[MACE-MPA-0 (machine-learned potential)] FeNiZn4Cd2 (P4/mmm) (remark: without LO-TO splitting): highest-frequency Γ mode without LO–TO splitting = 188 cm⁻¹
[PET-OMat-S (machine-learned potential)] B4HfZr (P6/mmm): volume per atom = 10.1 Å³/atom
[SCAN] L12 Co3V, biaxial ε∥ = +1%, (111) plane: computed band gap = 0.00 eV
[SevenNet-l3i5 (machine-learned potential)] SiSn (I-4), biaxial ε∥ = +0.8%, (001) plane: ΔE vs. the undeformed cell = 0.847 meV per atom, direction-averaged in-plane stress σip (positive for tension) = 0.615 GPa
[DFT-r2SCAN] HfKS2 (R-3m): C13 = 37.66 GPa, C33 = 111.6 GPa, C44 = 43.36 GPa, polycrystalline Poisson's ratio ν (Hill average) = 0.236, polycrystalline longitudinal sound velocity = 4.737 km s⁻¹, transverse sound velocity vt of the polycrystalline aggregate = 2.783 km s⁻¹
[SCAN+rVV10] Ga4BNAs4 (Imm2): average DOS within approximately ±0.2 eV of the Fermi level = 0.085 states/eV per atom
[DFT-PBEsol] Ag2As2AuK3 (C2/m): directionally averaged hole effective mass (harmonic mean) = 0.395 mₑ
[DFT-r2SCAN] thortveitite-type Mn2P2O7 (C2/m): highest spin moment of any atom = 4.587 Bohr magnetons
[DFT-PBEsol] IrLaO6Sb (P-31m): formation energy from the elements = -1.85 eV per atom
[PET-OMAD-S (machine-learned potential)] Cu6PbWS8 (F-43m) (remark: without LO-TO splitting): highest-frequency Γ mode without LO–TO splitting = 432 cm⁻¹
[MACE-MPA-0 (machine-learned potential)] Sn2Cd3Se4Te (Imm2): softest optical mode frequency at q = 0 (negative if unstable) = -40.23 cm⁻¹
[DFT-PBEsol] Ba3Ni4O8Sr (Imm2), under uniaxial strain of -1% in the [001] direction (remark: doubtful): directionally averaged hole effective mass (harmonic mean) = 1.187 mₑ
[MACE-MPA-0 (machine-learned potential)] BaO6Sb4 (P4/mmm), at the lattice parameters of BaV4O6: incompressibility = 271 GPa
[MACE-MPA-0 (machine-learned potential)] Y2Sc2O (P4/mmm), at 4 GPa: volume per atom = 20.9 Å³/atom
[r2SCAN+rVV10] Nb2NiS4Se2 (C2/m) (remark: doubtful: it includes the strain energy of another functional's geometry): formation energy from the elements = -0.97 eV per atom
[DFT (LDA)] C9Fe3O9Te2 (P-1), under 1.5 GPa (remark: doubtful): directionally averaged hole effective mass (harmonic mean) = 5.203 mₑ
[GAM] GST-124 (GeSb2Te4) (I-4m2): volume per atom = 35.0 Å³/atom
[LDA (VWN)] Mn5Fe2Pt3 (P4/mmm): average DOS within approximately ±0.2 eV of the Fermi level = 0.887 states/eV per atom, electron spin polarization in an energy window around EF = 42.66 %, highest spin moment of any atom = 3.476 Bohr magnetons
[DFT-HSE06] Cd2HgMgTe4 (Cm): formation energy from the elements = -0.62 eV per atom
[DFT-r2SCAN] CdMnTe2 (R3m) (remark: not the ground state): formation energy from the elements = -0.57 eV per atom
[DFT-PBEsol] Cu2LaO4Sc (P-3m1) (remark: doubtful): directionally averaged hole effective mass (harmonic mean) = 1.481 mₑ
[rev-vdW-DF2] Sc6SeSn3Te11 (Cm): volume per atom = 30.3 Å³/atom
[DFT-PBEsol] CrRu2 (C2/m): average DOS within approximately ±0.2 eV of the Fermi level = 1.032 states/eV per atom
[DFT-PBEsol] Hf2ZrCo (Cmc21), -1.6% uniaxial strain along [100]: computed band gap = 0.00 eV
[SevenNet-0 (machine-learned potential)] Cs2FH4In (P4/mmm) (remark: without LO-TO splitting): highest-frequency Γ mode without LO–TO splitting = 1452 cm⁻¹
[PET-MAD-S 1.6 (machine-learned potential)] MgZrPd2 (P63/mmc) (remark: without LO-TO splitting): highest-frequency Γ mode without LO–TO splitting = 303 cm⁻¹
[MACE-MPA-0 (machine-learned potential)] Al3AuO6 (P-1): volume per atom = 10.5 Å³/atom
[PBEsol+D3] Hg5PbS3Se3 (P3m1): formation energy from the elements = -0.33 eV per atom
[r2SCAN-L] C4HfNbSi2 (P3m1): average DOS within approximately ±0.2 eV of the Fermi level = 0.376 states/eV per atom
[DD-r2SCANH] AgGdOS (P4/nmm), at the lattice parameters of GdAgOSe: computed band gap = 2.31 eV
[LDA (VWN)] FeNi2Ga (Fm-3m), spins up-up-down-down: average DOS within approximately ±0.4 eV of the Fermi level = 1.142 states/eV per atom, highest spin moment of any atom = 2.627 Bohr magnetons, energy relative to the FM-initialized state = 80.55 meV per Fe atom
[r2SCAN+D3(BJ)] C4H8N2O2Se (P-1), under biaxial strain of +1% in the (010) plane, other dimensions fixed (remark: doubtful: the cell may not be fully relaxed): directionally averaged hole effective mass (harmonic mean) = 4.059 mₑ